{"compound": "InCr4GeC2", "space_group": "P-6m2, no. 187", "method": "r²SCAN", "density of states at the Fermi level [per eV per atom]": 0.46}
{"compound": "CuRh9Mo2", "space_group": "P4/mmm, no. 123", "method": "r²SCAN", "density of states at the Fermi level [per eV per atom]": 0.66}
{"compound": "CrCaAs2", "space_group": "R-3m, no. 166", "method": "r²SCAN", "density of states at the Fermi level [per eV per atom]": 0.39}
{"compound": "Pd7P2Te", "space_group": "I4/mmm", "method": "r²SCAN", "density of states at the Fermi level [per eV per atom]": 0.53}
{"compound": "Dy2Ru3Ge5", "space_group": "Ibam", "method": "r²SCAN", "density of states at the Fermi level [per eV per atom]": 0.14}
{"compound": "Sc10Ge3Bi3", "space_group": "P-62m, no. 189", "method": "r²SCAN", "density of states at the Fermi level [per eV per atom]": 0.76}
{"compound": "CuCo2Ge", "space_group": "I4/mmm, no. 139", "method": "r²SCAN", "density of states at the Fermi level [per eV per atom]": 0.67}
{"compound": "Ni2U", "space_group": "P63/mmc, no. 194", "method": "r²SCAN", "density of states at the Fermi level [per eV per atom]": 0.96}
{"compound": "Sn3Hf5", "space_group": "P63/mcm, no. 193", "method": "r²SCAN", "density of states at the Fermi level [per eV per atom]": 0.45}
{"compound": "Pt6LaGe3Si", "space_group": "P-6m2, no. 187", "method": "r²SCAN", "density of states at the Fermi level [per eV per atom]": 0.24}
{"compound": "AlZnNb", "space_group": "Imma, no. 74", "method": "r²SCAN", "density of states at the Fermi level [per eV per atom]": 0.12}
{"compound": "IrNiSc3", "space_group": "Pmmn, no. 59", "method": "r²SCAN", "density of states at the Fermi level [per eV per atom]": 0.95}